First-principles data

When Ba2Ag6AlGa3 in P-6m2, No. 187 is calculated with DFT-PBEsol, the lowest optical phonon at the zone centre (negative if imaginary) is 48.95 cm⁻¹.
We ran DFT-PBEsol on zinc metavanadate (ZnV2O6) in C2, No. 5 ([010], [001] shear strain component = +3.6%) and found that its lowest optical phonon at the zone centre (negative if imaginary) is 53.72 cm⁻¹, its mean electronic relative permittivity is 4.612 and its long-wavelength refractive index (mean over directions) is 2.148.
We ran DFT (r2SCAN) on Sc5AuS8 in F-43m and found that its lowest optical phonon at the zone centre (negative if imaginary) is 51.49 cm⁻¹, its mean lattice thermal conductivity at 300 K is 0.896 W/(m K) and its mean lattice thermal conductivity at 300 K with a single isotope of each element is 0.897 W/(m K).
We ran HSE06+D3 on SiH3I in Pmn2_1, No. 31 and found that its lowest optical phonon at the zone centre (negative if imaginary) is 24.31 cm⁻¹.
When ZrNbW2Ge2 in P4mm, No. 99 is calculated with DFT-PBEsol, the lowest optical phonon at the zone centre (negative if imaginary) is 102.2 cm⁻¹.
When In5GaAs2Sb4 in C2, No. 5 is calculated with DFT (r2SCAN), the lowest optical phonon at the zone centre (negative if imaginary) is 43.39 cm⁻¹.
We ran DFT-PBEsol on Li4RaSb2 in R-3m, No. 166 ((0001) biaxial strain, ε = +0.5%) and found that its lowest optical phonon at the zone centre (negative if imaginary) is 58.91 cm⁻¹.
We ran DFT (r2SCAN) on Ca3Al2S6 in R3 and found that its lowest optical phonon at the zone centre (negative if imaginary) is 55.01 cm⁻¹, its mean electronic relative permittivity is 4.166, its long-wavelength refractive index (mean over directions) is 2.041 and its birefringence (extraordinary less ordinary index) is -0.025.